Au₅Pd₆V (Cmmm) was studied in r2SCAN meta-GGA, where its average Bader volume of V equals 10.2 Å^3, its average Bader volume of Pd equals 15.5 Å^3 and its average Bader volume of Au equals 17.5 Å^3. MgSn₂O₁₀P₂ (Fdd2) was studied in r2SCAN meta-GGA, where its average Bader volume of Mg equals 5.4 Å^3, its average Bader volume of Sn equals 10.1 Å^3, its average Bader volume of P equals 2.8 Å^3 and its average Bader volume of O equals 15.2 Å^3. CoCO3 (Pnma) was studied in r²SCAN+U, where its average Bader volume of Co equals 9.3 Å^3, its average Bader volume of C equals 2.8 Å^3 and its average Bader volume of O equals 12.1 Å^3. Sr2NpHfO6 (C2/m) was studied in r²SCAN+U, where its average Bader volume of Sr equals 17.1 Å^3, its average Bader volume of Np equals 16.1 Å^3, its average Bader volume of Hf equals 9.9 Å^3 and its average Bader volume of O equals 14.7 Å^3. NaCl-type BiTm was studied in r²SCAN+rVV10, where its average Bader volume of Tm equals 17.5 Å^3 and its average Bader volume of Bi equals 42.0 Å^3. Within r2SCAN meta-GGA, AgNiMg₄La₂ (Amm2) is found to have an average Bader volume of La of 27.8 Å^3, an average Bader volume of Mg of 13.5 Å^3, an average Bader volume of Ni of 39.8 Å^3 and an average Bader volume of Ag of 41.7 Å^3. Within r²SCAN+rVV10, C₈H₈Cu₂N₈ (P2₁/c) is found to have an average Bader volume of Cu of 13.8 Å^3, an average Bader volume of C of 9.8 Å^3, an average Bader volume of N of 13.8 Å^3 and an average Bader volume of H of 5.9 Å^3. Within r2SCAN meta-GGA, Ni₄As (I4/m) is found to have an average Bader volume of Ni of 10.3 Å^3 and an average Bader volume of As of 13.9 Å^3.